Ag2CdSnSe3S [Pc, #7], temperature: 300 | HSE06 hybrid DFT | κph at 300 K along the most thermally conductive direction, from the BTE at the HSE06 level 1.11 W/m-K | orientation-averaged phonon thermal conductivity at 300 K excluding phonon-isotope scattering (BTE with the HSE06 hybrid functional) 1.01 W/m-K | four-phonon scattering fraction for heat-carrying phonons at 300 K (BTE, HSE06) 28.4 % | thermal-conductivity-weighted median phonon mean free path at 300 K from HSE06 BTE calculations 83.9 nm | lattice thermal conductivity κa at 300 K (Boltzmann transport, HSE06 hybrid functional) 0.94 W/m-K | b-axis lattice thermal conductivity at 300 K (HSE06, phonon BTE) 0.96 W/m-K
Au2HfAl [Fm-3m, #225] | r2SCAN meta-GGA | formation energy from the elements -0.53 eV per atom
La2RuAu [Amm2, #38] | r2SCAN meta-GGA | G 21 GPa | elastic modulus (E) 58 GPa
L10 iron palladium (101) surface | r2SCAN meta-GGA | vacuum work function 4.61 eV
SrLaGaO4 [Cmcm], gap: G0W0, wavelength: 450, height: 90 | r2SCAN with the gap of G0W0@r2SCAN, with independent particles | largest principal refractive index at 450 nm 2.00
Ba3Sn2O7 [I4/mmm, #139] | r2SCAN meta-GGA | aa component of the lattice thermal conductivity tensor at 300 K (BTE with r2SCAN force constants) 6.25 W/m-K | b-axis κl at T = 300 K obtained by solving the BTE with the r²SCAN functional 6.25 W/m-K | c-axis phonon thermal conductivity κph at T = 300 K (Boltzmann transport equation, r²SCAN meta-GGA) 3.34 W/m-K | mean free path above which phonons carry half of the heat at 300 K (Boltzmann transport, r²SCAN) 34.7 nm | Tr(κL)/3 of the isotopically pure material at 300 K (BTE, r2SCAN functional) 5.30 W/m-K | four-phonon contribution to the total scattering rate of heat-carrying phonons at 300 K (BTE, r2SCAN) 9.3 %
Y2ScN3 [P-3m1] | B3LYP | calculated energy band gap 1.49 eV
ZnSiBi2 [P-4m2] | r2SCAN+rVV10 | width of the spectral range with hyperbolic behavior 0.00 eV | chroma C* 8 | CIE L* 70 | redness (a*) 0.00 | CIELAB yellow-blue coordinate b* -8 | lowest plasma energy ħω_p over all polarisations 1.64 eV